formula	space group	system	functional	remark	volume per atom [Å³ per atom]
Ga2AsN	Cm	-	HISS	-	15.9
Cd2Zn5O7	No. 160	-	r2SCAN+rVV10	-	12.8
BaSrInAsO6	No. 216	-	MACE-MPA-0 (machine-learned potential)	-	13.2
FrInSe2	No. 166	-	PBEsol+SOC	-	30.5
AuCuGa2O4	No. 187	at 8 GPa	MACE-MPA-0 (machine-learned potential)	-	11.4
KLi2VO4	I-42m	-	MS2	-	12.4
La2Ag3Si	Pmm2	-	r2SCAN	doubtful: it relaxed to a cell whose proportions differ from the given one's by over 8%	24.7
ordered Al0.5In0.25Ga0.25P0.25Sb0.75	No. 38	-	HSE06	-	28.3